{"compound": "a-Al2O3 (7.2 OH/nm²)", "system": "reaction OH* + pyrrole → NC4H4* + H2O, 1.11 nm² of surface per supercell", "method": "r²SCAN+rVV10", "remark": "one patch of a glass that a learned potential made; other bonds change too; the slab has a lower form", "d(Al–N) of the new bond in the product [Å]": 1.96}
{"compound": "gaseous CH3CHFCH3", "system": "name: 2-fluoropropane", "method": "CCSD(T)//ωB97X-D3(BJ)", "IE_v [eV]": 12.17, "adiabatic ionisation energy [eV]": 10.95}
{"compound": "Ir(MeCp) adsorbed on Ir(111) precovered with 5.0 O per nm²", "system": "1.61 nm² cell", "method": "optB88-vdW//rev-vdW-DF2", "remark": "the same calculation in rev-vdW-DF2 missed its lab check on clean surfaces; the clean surface's cell may differ in width", "ΔE_ads relative to the clean surface (positive = weaker adsorption) [eV]": 0.07}
{"compound": "gas-phase dissociation SiF3(OMe)⁺ → SiF3 + OCH3⁺ (rearranged)", "method": "ωB97M-V//ωB97X-D3(BJ)", "remark": "not checked against measurements", "energy of dissociation at 0 K [eV]": 1.42}
{"compound": "free-standing (101) slab of tetragonal (P42/nmc) HfO2 with 6 cation layers", "system": "both faces clean, 1 O vacancy and 2 substitutional Sc (Hf site, mid-film) per 45 Å² cell, (hkl) in the 3.6 × 3.6 × 5.2 Å setting", "method": "r²SCAN on r²SCAN+rVV10 geometries", "remark": "not checked against measurements; includes the doped film's leaving its phase", "solution energy (taking up bixbyite Sc2O3 and giving off monoclinic HfO2) [eV per Sc]": -0.311, "doping-induced change in vacuum-level offset (absolute value) [eV]": 0.22}
{"compound": "isolated Cu atom adsorbed on Mo(110) covered by two pseudomorphic Ta overlayers", "method": "transition-state theory on r²SCAN+rVV10", "remark": "not checked against measurements; the added element's arrangement is assumed", "single-path hopping rate in the most favourable direction at 25 °C [s⁻¹]": 1.2e+07, "single-path hopping rate in the most favourable direction at 100 °C [s⁻¹]": 1.2e+08, "single-path hopping rate in the most favourable direction at 250 °C [s⁻¹]": 1.7e+09, "single-path hopping rate in the most favourable direction at 400 °C [s⁻¹]": 7.5e+09}
{"compound": "the gas-phase dissociative electron attachment e⁻ + AlH(OH) → Al(OH) + H⁻", "method": "CCSD(T)//ωB97X-D3(BJ)", "remark": "not checked against measurements", "thermochemical threshold at 0 K [eV]": 0.73}
{"compound": "the gas-phase dissociation In(O2CH) → In + O2CH", "method": "CCSD(T)//ωB97X-D3(BJ)", "remark": "not checked against measurements", "ΔE_diss(0 K) [eV]": 4.61}
{"compound": "layer of adsorbed CH3CH(CH3)O on Si/Ti-terminated C54-phase TiSi2(131) (lattice parameters a < b < c)", "system": "slab area 1.11 × 10⁻¹⁴ cm² per cell", "method": "RPBE//rev-vdW-DF2", "remark": "not checked against measurements; the surface itself rearranges; at best metastable in rev-vdW-DF2; a forced packing, past saturation; may be far too high, as forms that rebuild the surface were set aside", "ΔE_f per adsorbate at θ = 7.2 nm⁻² (ref. CH4(g), H2O(g), H2(g)) [eV]": 4.00}
{"compound": "gaseous Ta(CH3)F4", "method": "ωB97X-D3(BJ)", "electric dipole moment [D]": 1.78}
{"compound": "gas-phase dissociative ionization e⁻ + ZnH(tBu) → Zn(tBu)⁺ + H + 2 e⁻", "method": "B2GP-PLYP-D3(BJ)//ωB97X-D3(BJ)", "remark": "not checked against measurements", "thermochemical threshold at 0 K [eV]": 9.60}
{"compound": "Si", "system": "vacancy, charge -1, spin 1/2, about C2v symmetry, nucleus: Si with 4 Si at 2.36 to 2.38 Å, 4.05 Å from the atom with the most spin, mean of 2 alike", "method": "r²SCAN on HSE06 geometries", "remark": "not the lowest state that a search found; the ground state is unsure", "integrated spin magnetization in the atom's Voronoi volume [electrons]": 0.032}
{"compound": "gaseous MoBr(CO)3⁺", "system": "triplet, cation of: bromotricarbonylmolybdenum", "method": "ωB97X-D3(BJ)", "θ_max(C–Mo–C) [deg]": 93}
{"compound": "amorphous oxide of Ga and Zn in the atomic ratio 5:1", "system": "Ga atom (neighbours O at 1.83, 1.86, 1.87, 1.94 and 2.13 Å; nearest metal Ga at 2.91 Å; 5.11 Å from the defect) at an O vacancy (charge +1; the missing O was bonded to 3 Ga; nearest metals Ga at 1.9 Å, Ga at 2.1 Å, Ga at 2.4 Å, Ga at 2.4 Å and Ga at 3.2 Å)", "method": "LAK on r²SCAN geometries", "remark": "a learned potential made the glass; this form is never the stable one in HSE06", "s-projected atomic spin population (PAW sphere) [electrons]": 0.002, "atomic p spin population (PAW sphere) [electrons]": 0.001, "atomic d spin population ρ_d within the PAW radius [electrons]": 0.001}
{"compound": "gas-phase ion-pair formation e⁻ + Co(MeCp) → Co⁺ + MeCp⁻ + e⁻", "method": "B2GP-PLYP-D3(BJ)//ωB97X-D3(BJ)", "remark": "not checked against measurements", "thermochemical threshold at 0 K [eV]": 8.61}
{"compound": "amorphous InGaZnO4 (a-InGaZnO4)", "system": "O atom (neighbours Ga at 1.85 Å (which has 4 O), In at 2.09 Å (5 O), In at 2.23 Å (5 O); 2.83 Å from the defect) at an O vacancy (charge +2; the missing O was bonded to 3 In and 1 Ga; nearest metals In at 2.2 Å, Ga at 2.2 Å, In at 2.4 Å, In at 2.9 Å and Zn at 3.5 Å)", "method": "LAK ΔSCF on r²SCAN geometries", "remark": "not checked against measurements; a learned potential made the glass; without the cell's charged background, about 0.2 eV higher per unit of positive charge", "ΔBE(O 1s) relative to the O mean in the defect-free film [eV]": 0.39}
{"compound": "TaCl on the Si-terminated (10-12) surface of TaSi2", "method": "rev-vdW-DF2", "minimum bond length from adsorbed-species tantalum to surface silicon [Å]": 2.55, "nearest-neighbor distance from adsorbate Ta to surface Ta [Å]": 3.15, "intramolecular Ta–Cl bond length of the adsorbed species [Å]": 2.30}
{"compound": "HCl on a free-standing MoS2 monolayer", "system": "molecular adsorbate, areal density 0.72 nm⁻²", "method": "r²SCAN+rVV10", "length of the shortest Cl-H···S H-bond, measured from the adsorbate H atom to the acceptor [Å]": 2.45, "largest change in Cl-H bond length on adsorption [Å]": 0.010}
{"compound": "dissociation of MoO(OH)N* into MoON* and OH* on Mo/N-terminated β-Mo2N(001)", "method": "harmonic transition-state theory on r²SCAN+rVV10//rev-vdW-DF2", "remark": "the same calculation in rev-vdW-DF2 missed its lab check on barriers", "base-10 logarithm of the forward reaction rate constant in s⁻¹ at 200 °C": 0.8, "base-10 logarithm of the forward reaction rate constant in s⁻¹ at 300 °C": 2.8, "base-10 logarithm of the forward reaction rate constant in s⁻¹ at 400 °C": 4.2, "log10 k_b (s⁻¹ per site, unit coverages) at 300 °C": 9.9}
{"compound": "monoclinic (P21/c) HfO2 with In on 6.25% of the cation sites and compensating vacancies on 1.56% of the O sites", "system": "clamped to the polar phase's (001) plane at +2% biaxial strain, in its own lowest orientation, one quasi-random Hf30In2O63 cell", "method": "r²SCAN+rVV10", "remark": "not checked against measurements", "one third of the trace of the static dielectric tensor at fixed strain": 17.0, "out-of-plane static dielectric constant at constant strain, long and twofold axes lying in the film plane": 19.2, "ε_∞ (mean)": 4.52, "lowest principal static dielectric constant at constant strain": 14.3, "intermediate principal static dielectric constant at constant strain": 17.4, "largest principal static relative permittivity ε^S": 19.2}
{"compound": "(Ga, Nb) co-doped monoclinic HfO2 (P21/c) with 12.5% Ga and 12.5% Nb on the cation sites", "system": "fully relaxed Hf24Ga4Nb4O64 supercell, one special quasi-random structure", "method": "DFT-PBEsol", "remark": "not checked against measurements", "E − E_Pca2_1 [meV per formula unit]": -59.2}
{"compound": "aqueous cleavage of the Si-O bond of SiF3-OB(OH)3⁻ (a cluster model of borosilicate glass) by acid hydrolysis with H3O⁺", "system": "with 3 extra explicit water molecules and 1 M etchant, via an associative route", "method": "ωB97M-V/C-PCM//B3LYP-D4", "remark": "this method missed its lab check; the change with temperature is unreliable", "log10(k_Eyring/s⁻¹) per bond at 80 °C with 1 mol/L etchant": 8.0, "log10(k_Eyring/s⁻¹) per bond at 160 °C with 1 mol/L etchant": 8.2}
{"compound": "Cl-adsorbed Ge(100) (θ = 3.1 Cl/nm², clean starting surface: p(2×2), buckled dimers)", "system": "periodic surface cell, 1.28 nm² in area", "method": "HSE06//r²SCAN+rVV10", "remark": "r2SCAN+rVV10 missed its lab check on level shifts", "change in vacuum level on surface modification, aligned to the potential in the slab interior [eV]": 0.96}
{"compound": "Nd-doped α-PbO2-type TiO2 (2 Nd_Ti + 1 V_O per 16 f.u.)", "system": "lowest in energy of the arrangements tried, cell shape and volume relaxed", "method": "HSE06 on r²SCAN+rVV10 geometries", "remark": "the same calculation in r2SCAN+rVV10 missed its lab check; the rutile cell is partly reconstructed; the rutile cell can't hold a distortion that may lower it; the α-PbO2-type cell is partly reconstructed; these methods wrongly put other TiO2 phases below rutile; the α-PbO2-type cell's phonons weren't tested", "ΔE_tot w.r.t. the rutile-type phase [meV per formula unit]": -78.2}